Computed values

Crystal, Case, Functional, Remark, d_min(O-Mo) [Å], Mean Bader charge Q_B per O impurity atom [e], Voronoi volume averaged over the oxygen impurity atoms [Å3]
O at the asymmetric 52.2° grain boundary (3 -4 0)/(2 -11 10) (Σ75) in bcc Mo, "lowest arrangement found, 2.69 solute atoms per nm²", DFT-r2SCAN, the solute changed the boundary's structure, 2.03, -1.21, 11.4